Calculated properties

Ba2PtSnO6 (space group R-3m)
functional: r2SCAN
electron band mass: 0.87 m_e

Na2Pu2O7 (space group C2/m)
functional: r2SCAN
electron band mass: 3.20 m_e

Gd2O2(SeO4) (space group I-42m)
functional: r2SCAN
electron band mass: 0.76 m_e

MnScO3 (space group P21/c)
functional: r2SCAN+U
electron band mass: 2.10 m_e

RbLiCd3O4 (space group Cm)
functional: r2SCAN
electron band mass: 0.28 m_e

Rb3PdH5 (space group P4/mbm)
functional: r2SCAN
electron band mass: 1.30 m_e

Lu(OH)2Cl (space group P21/m)
functional: r2SCAN+rVV10
electron band mass: 1.00 m_e

zinc arsenate (space group P21/c)
functional: r2SCAN
electron band mass: 0.34 m_e

TlBaFe2Br8 (space group P1)
functional: r2SCAN+U+rVV10
electron band mass: 29.00 m_e

CsNaMgTe2 (space group C2/m)
functional: r2SCAN+rVV10
electron band mass: 0.27 m_e

LiMnPuO6 (space group P-31c)
functional: r2SCAN
electron band mass: 7.60 m_e

LuMnF7 (space group P21/m)
functional: r2SCAN+U
electron band mass: 6.00 m_e

Rb5CmO4 (space group Pmmn)
functional: r2SCAN+rVV10
electron band mass: 0.48 m_e

Ba5Y8Ni4O21 (space group I4/m)
functional: r2SCAN+U
electron band mass: 2.80 m_e

CH4Co2O7P2 (space group C2/c)
functional: r2SCAN+rVV10
electron band mass: 49.00 m_e

Cs3Np3ZrS8 (space group R-3m)
functional: r2SCAN+rVV10
electron band mass: 0.39 m_e

C12H13ClO (space group Cc)
functional: r2SCAN+rVV10
electron band mass: 6.00 m_e

andrémeyerite (BaFe2Si2O7)
functional: r2SCAN+U
electron band mass: 0.50 m_e

Tl3Pb2NbS6 (space group C2/m)
functional: r2SCAN+rVV10
electron band mass: 1.60 m_e

Rb2Mg3F8 (space group C2/m)
functional: r2SCAN
electron band mass: 0.58 m_e

La4O3Br4 (space group Pmm2)
functional: r2SCAN
electron band mass: 1.60 m_e

C18H20Cl6N2Si2 (space group P-1)
functional: r2SCAN+rVV10
electron band mass: 3.60 m_e

Cs2Be2S3 (space group C2/c)
functional: r2SCAN+rVV10
electron band mass: 1.20 m_e

Na3Ga(HPO4)(PO4)(OH) (space group C2/m)
functional: r2SCAN
electron band mass: 0.50 m_e